Calculated properties

According to PET-OMAD-S (machine-learned potential), As2 Ge2 Mg2 P1 Sb1 (C2, monoclinic) has a compression modulus of 53 GPa.

At the GGA-PBEsol level, K3H2F (Immm) shows a compression modulus of 19 GPa.

According to GGA-PBEsol, Nb1 O4 V1 (P2/c, monoclinic) has a compression modulus of 211 GPa.

At the optB88-vdW level, Br1 Ca2 Cl1 F1 H1 (I2$_1$2$_1$2$_1$, orthorhombic) shows a compression modulus of 34 GPa.

At the PET-OMAD-S (machine-learned potential) level, Ba1 Rh4 Sn6 (I$\bar{4}$2m, tetragonal) shows a compression modulus of 107 GPa.

According to SevenNet-l3i5 (machine-learned potential), Hf2TaNbO8 (Cmm2) has a compression modulus of 214 GPa.

According to GGA-PBEsol, Au6Cu (I4/mmm) (remark: doubtful: the cells may differ in a second way, such as a distortion that only some of them made, so their differences needn't come from the stated change) has a compression modulus of 175 GPa.

According to r2SCAN meta-GGA, Br4 Cl1 Cs2 Hf1 I1 (I4mm, tetragonal) has a compression modulus of 11 GPa.

According to Stillinger-Weber (force field), Cd1 S4 Se1 Zn4 (I$\bar{4}$, tetragonal) has a compression modulus of 76 GPa.

At the r2SCAN meta-GGA level, Cs1 I2 K1 O6 (Pm, monoclinic) shows a compression modulus of 25 GPa.

According to GGA-PBEsol, RbLi2BiCl6 (R-3) has a compression modulus of 15 GPa.

According to MACE-MPA-0 (machine-learned potential), Sr6S5Se (C2/m) has a compression modulus of 46 GPa.